First-principles data

formula; method; remark; defect segregation energy with respect to bulk CuAl2 (negative = bound) [eV]
diffusion of the pair of substitutional Sn and a vacancy on Cu sites along the (112)[1-10] symmetric tilt grain boundary in θ-CuAl2; RPBE; "not checked against measurements; the defect's lowest form includes an antisite, and might come apart"; -0.60